r²SCAN + transition-state theory gives H_i defect in amorphous In-Ga-Zn oxide, cation ratio In:Ga:Zn = 5:1:6 (mean value over samples) (remark: a learned potential made the glass; the activation energy is too high, to judge by measurements) a trap-limited defect diffusivity at 100 °C as log10(D in cm²/s), E_F at the CBM, trapping in charge state -1 of -15.9, a trap-limited defect diffusivity at 200 °C as log10(D in cm²/s), E_F at the CBM, trapping in charge state -1 of -12.8, a trap-limited defect diffusivity at 300 °C as log10(D in cm²/s), E_F at the CBM, trapping in charge state -1 of -10.8 and a trap-limited defect diffusivity at 400 °C as log10(D in cm²/s), E_F at the CBM, trapping in charge state -1 of -9.5.
transition-state theory on rev-vdW-DF2//r²SCAN+rVV10 gives tricarbonyl(trimethylenemethane)ruthenium adsorbed on a full inhibitor layer of (dimethylamino)trimethylsilane (bound by SiMe3(NMe2) → SiC5H14N* + ½ H2; 2.0 per nm²) on bare Mo(110) surface (cell footprint 1.54 nm², gas pressure set to 10 Pa) (remark: not checked against measurements; it binds more strongly between the inhibitors; its electronic state is in doubt; with estimated vibrations) a common logarithm of the fraction of sites occupied by the intact molecule at equilibrium at 250 °C, disregarding reactions of -12.3.
HSE06 ΔSCF on r²SCAN+rVV10 geometries gives a Hf atom (bonded to 4 F, and to 2 N of the surface) of intact adsorbed HfF4 on amorphous Si3N4 with 4.3 NH2 and 4.3 NH per nm² (coverage 0.86 per nm²) (remark: not checked against measurements; one small patch, and a learned potential made the glass; the surface is metastable, as it has a lower form; less sure for a transition metal in a compound) a Hf 4f7/2 BE shift from Hf with 4 bonded F neighbors in HfF4 vapor of -4.06 eV.
B2GP-PLYP-D3(BJ)//ωB97X-D3(BJ) predicts that the gas-phase dissociative electron attachment e⁻ + TiCl3(NHtBu) → TiCl2(NHtBu)⁻ + Cl (remark: not checked against measurements) has a 0 K thermochemical limit for the reaction of 3.15 eV.